Calculated properties

| formula | symmetry | system | method | remark | result |
|---|---|---|---|---|---|
| the gas-phase dissociation ZrO(OH)2⁺ → ZrO(OH)⁺ + OH | - | - | ωB97M-V//ωB97X-D3(BJ) | not checked against measurements | ΔE_diss(0 K) 2.59 eV |
| initially clean Si(100)-p(2×2) with buckled dimers after adsorption of 10.2 Br atoms per nm² | - | reaction HBr(g) → Br(surface) + 1/2 H2(g), 1.18 nm² cell | r²SCAN+rVV10 | this method missed its lab check on metals; a rebuilt layer, which a real surface needn't reach | coverage-averaged reaction energy, 0 → this coverage -1.40 eV |
| bare (100) face of TiN | - | reaction ZrCl4 → ZrCl3* + Cl* at a full inhibitor layer of butanethiol (bound by BuSH → C4H9S* + ½ H2; 5.6 per nm²), less one molecule per cell,, 1.78 nm² cell, gas at 10 Pa | transition-state theory on optB88-vdW//r²SCAN+rVV10 | not checked against measurements; an unconfirmed saddle; its electronic state is in doubt; other bonds change too; the inhibitors move aside, over an unknown barrier; the reference layer relaxed to a lower form; with estimated vibrations | log10(net TOF / s⁻¹) at 150 °C, without competing reactions -11.8; log10(net TOF / s⁻¹) at 250 °C, without competing reactions -9.8; log10(net TOF / s⁻¹) at 350 °C, without competing reactions -9.7 |
| Ru(0001), with a quarter layer of O in hcp hollows (2×2) | - | Zr atom (bonded to 4 Cl, and to O and Ru of the surface) of intact adsorbed ZrCl4, coverage 0.99 per nm² | PBEsol ΔSCF on r²SCAN+rVV10 geometries | not checked against measurements; less sure for a transition metal in a compound | work-function-corrected Zr 3d5/2 binding energy shift vs. Zr with 4 bonded Cl neighbours in ZrCl4 vapour (Φ of the adsorbate-free surface added) -3.01 eV |
| amorphous indium gallium zinc oxide with an atomic ratio of In:Ga:Zn = 2:1:1 | - | O atom (bonded to 3 In; 2.72 Å from the defect) at an O vacancy (charge +2; the missing O was bonded to 4 In; nearest metals In at 2.1 Å, In at 2.5 Å, In at 2.6 Å, In at 2.7 Å and Zn at 3.6 Å) | DFT (r2SCAN) | such values missed their lab check; a learned potential made the glass | ¹⁷O NMR quadrupolar coupling parameter C_Q 5.85 MHz; ηQ 0.83 |
| the gas-phase reaction MoOBr4 → MoBr4 + O | - | - | ωB97M(2)//PBE0-D3(BJ) | not checked against measurements | reaction enthalpy at 298 K 474.1 kJ/mol |
| La on Hf's site in a stack of amorphous HfO2 between TiN(001) electrodes with 5.2 more O per nm² | - | 5.8 Å from the electrode's outer plane at interface 1, in the amorphous HfO2, at a site bonded to 7 O, 8.6×10¹³ per cm² | LAK | one site in one model | charge state adopted at the electrode's Fermi energy -1 e; defect-to-electrode electron transfer (Bader charge analysis) -0.33; Bader charge on La 2.16 e |
| gaseous OsO⁻ | - | quartet, anion of: osmium monoxide | ωB97X-D3(BJ) | - | ZPE 0.059 eV; harmonic vibrational frequency 951 cm⁻¹ |
| alpha-quartz SiO2 | - | C incorporated on the O sublattice, net spin 2 μB at charge 0 and 1 μB at charge -1 | DD-r²SCAN | such values missed their lab check | 0 K emission peak width (FWHM) for capture of a CBM electron by the 0 charge state 0.69 eV; full width at half maximum of the emission band at 0 K for hole capture at charge -1 0.69 eV |
| β-Si3N4 | - | N vacancy defect paired with H at an interstitial site, charge -3, spin 1/2, on the N site with 3 Si at a mean 1.74 Å, about Cs symmetry, nucleus: N with 3 Si at 1.68 to 2.06 Å, 2.06 Å from the atom with the most spin | r²SCAN on HSE06 geometries | in a test radical the isotropic part was over 25% off the all-electron value | ¹⁴N isotropic hyperfine coupling constant 40.8 MHz; ¹⁴N anisotropic hyperfine constant b (A∥ = a + 2b) 1.80 MHz |
| gaseous SOF4 | - | name: thionyl tetrafluoride | ωB97X-D3(BJ) | - | S Hirshfeld charge 0.61 e; O Hirshfeld charge -0.26 e; minimum Hirshfeld atomic charge q(F) -0.13 e; highest Hirshfeld charge on any F atom -0.05 e |
| Σ37 (750)[001] symmetric tilt grain boundary in fcc Rh | - | - | DFT (r2SCAN) | not checked against measurements | work of separation 3.96 J m-2 |
| surface step Si2H6* + F* ⟶ SiH3SiH2* + HF* on NbSi2(10-12) terminated by Si | - | - | optB88-vdW//rev-vdW-DF2 | not checked against measurements | ΔE of reaction with adsorbates at infinite separation 0.76 eV |
| 4H-SiC | P63mc | B incorporated on the C sublattice paired with F incorporated on the C sublattice, 4H polytype, charge +1, spin 1/2, on the quasi-cubic site of C and the quasi-cubic site of C, about C1 symmetry | hybrid DFT (HSE06) | this charge is never the stable one | total spin population on the B atoms 0.01 electrons; total spin population on the C atoms 0.20 electrons; total spin population on the F atoms 0.12 electrons; total spin population on the Si atoms 0.67 electrons |
| amorphous In-Ga oxide (In:Ga = 1:1) | - | metal atom (of those within 4 Å) whose 1s level changes most at interstitial H (charge +1) | HSE06 on r²SCAN geometries | such values missed their lab check, which had only other elements; a learned potential made the glass; some sites include a lasting rearrangement of the glass | mean magnitude of the ¹¹⁵In quadrupolar coupling constant C_Q over 10 sites where that atom is In 273 MHz; magnitude of the ¹¹⁵In NQCC C_Q, lowest of 10 In-occupied sites 164 MHz; magnitude of the ¹¹⁵In NQCC C_Q, highest of 10 In-occupied sites 362 MHz; SD (1σ) of abs(C_Q) for ¹¹⁵In over 10 In sites 61 MHz |
| gaseous SnF3Cl⁺ | - | doublet, cation of: chlorotrifluorotin | ωB97X-D3(BJ) | - | Sn Hirshfeld charge 1.08 e; Hirshfeld charge on each F atom -0.18 e; Cl Hirshfeld charge 0.45 e; net Hirshfeld spin population at the Sn site 0.02; Hirshfeld atomic spin population of each F 0.00; net Hirshfeld spin population at the Cl site 0.97 |
| free pair of neutral silicon and cadmium atoms | - | lowest electronic state found, positive if the Cd end is positive | scalar-relativistic r²SCAN | - | μ at 1.1 Å separation -0.39 D; μ at 1.2 Å separation -0.06 D; μ at 1.3 Å separation 0.24 D; μ at 1.4 Å separation 0.55 D; μ at 1.5 Å separation 0.85 D; μ at 1.6 Å separation 1.15 D |
| the reaction Si(CH3)2* → SiCH3* + CH3* on Cu(111) | - | - | RPBE//rev-vdW-DF2 | - | activation energy from the adsorbed reactant 1.15 eV |
| (0001) surface of wurtzite CoO bearing 5.7 bridging OH groups per square nanometre, representing cobalt native oxide | - | bis(cyclopentadienyl)ruthenium adsorbed, 1.40 nm² cell | rev-vdW-DF2//r²SCAN+rVV10 | not checked against measurements; this method nearly closes the oxide's gap | molecular E_ads, negative for exothermic adsorption -0.56 eV |
| Mo_Co in CoSi(100) (Co/Si-terminated, site depth 3.0 Å) | - | - | RPBE on rescaled rev-vdW-DF2 geometries | the same calculation in rev-vdW-DF2 missed its lab check on pure metals; the clean slab may be magnetic | incorporation energy of Mo in place of Co with respect to crystalline Mo and ferromagnetic crystalline Co 1.55 eV |
| Ce-doped t-ZrO2 (P42/nmc, 3.12% Ce on cation sites) | - | stress-free, one quasi-random Zr31CeO64 cell | hybrid DFT (HSE06) | not checked against measurements | direction-averaged optical permittivity 4.77 |
| bare W(110) | - | WOCl4 adsorbed on a full inhibitor layer of butanethiol (bound by BuSH → C4H9* + S* + ½ H2; 2.7 per nm²), 1.48 nm² cell | r²SCAN+rVV10 | the adsorbed precursor is ionized, so this holds only at about one per cell | shortest distance from the molecule's W to an inhibitor's H 2.64 Å; z-position of the precursor W relative to the top heavy atom of the undisturbed layer 1.3 Å; adsorbate net charge from Bader analysis -0.75 e |
| amorphous indium-gallium oxide (1:5 In:Ga) | - | O vacancy (charge +1; the missing O was bonded to 1 In and 2 Ga; nearest metals Ga at 1.8 Å, In at 2.0 Å, Ga at 2.5 Å, Ga at 3.4 Å and Ga at 3.5 Å) | hybrid DFT (HSE06) | not checked against measurements; a learned potential made the glass | Eq − ½(E_(q−1) + E_(q+1)) (> 0: charge state q never stable) -0.10 eV |
| gas-phase reaction InCl(OiPr)2 → In(OiPr)2 + Cl | - | - | ωB97M(2)//PBE0-D3(BJ) | not checked against measurements | bond dissociation enthalpy at 298 K 375.8 kJ/mol |